{"formula": "LiZnSnSbO6", "sg": "R3, No. 146", "xc": "r²SCAN+rVV10", "shear modulus [GPa]": 42, "Young's modulus [GPa]": 115}
{"formula": "Pt15TcPS15", "sg": "P1, No. 1", "xc": "r²SCAN", "shear modulus [GPa]": 53, "Young's modulus [GPa]": 144}
{"formula": "Y2ThNi2", "sg": "Pnnm", "xc": "r²SCAN", "shear modulus [GPa]": 22, "Young's modulus [GPa]": 59}
{"formula": "Al3SbTe3", "sg": "R3m", "xc": "r²SCAN+rVV10", "shear modulus [GPa]": 25, "Young's modulus [GPa]": 62}
{"formula": "TiV9O25", "sg": "P21/m, No. 11", "xc": "r²SCAN+U", "shear modulus [GPa]": 38, "Young's modulus [GPa]": 98}
{"formula": "FeZr3Ru2Te3", "sg": "Imm2, No. 44", "xc": "r²SCAN+rVV10", "shear modulus [GPa]": 72, "Young's modulus [GPa]": 186}
{"formula": "CuZnAlTe3", "sg": "Cm", "xc": "r²SCAN+rVV10", "shear modulus [GPa]": 26, "Young's modulus [GPa]": 68}
{"formula": "Pr2ZrS5", "sg": "Pnma, No. 62", "xc": "r²SCAN", "shear modulus [GPa]": 42, "Young's modulus [GPa]": 108}
{"formula": "AgHgF3", "sg": "R3c, No. 161", "xc": "r²SCAN", "shear modulus [GPa]": 14, "Young's modulus [GPa]": 39}
{"formula": "Sr2(SO4)2·H2O", "sg": "P31, No. 144", "xc": "r²SCAN", "shear modulus [GPa]": 26, "Young's modulus [GPa]": 65}
{"formula": "KCu3Se2", "sg": "P-3m1, No. 164", "xc": "r²SCAN", "shear modulus [GPa]": 12, "Young's modulus [GPa]": 30}
{"formula": "Ca4Cd3ZnHf8O24", "sg": "Pmc21, No. 26", "xc": "r²SCAN", "shear modulus [GPa]": 89, "Young's modulus [GPa]": 228}
{"formula": "orthorhombic Cr2Mo3O12", "xc": "r²SCAN", "shear modulus [GPa]": 35, "Young's modulus [GPa]": 83}
{"formula": "YbCoSi", "sg": "Pnma, No. 62", "xc": "r²SCAN", "shear modulus [GPa]": 57, "Young's modulus [GPa]": 140}
{"formula": "LiSr2AlSb2Se", "sg": "P2/m, No. 10", "xc": "r²SCAN", "shear modulus [GPa]": 28, "Young's modulus [GPa]": 69}
{"formula": "Y3GaN", "sg": "Pm-3m, No. 221", "xc": "r²SCAN+rVV10", "shear modulus [GPa]": 73, "Young's modulus [GPa]": 175}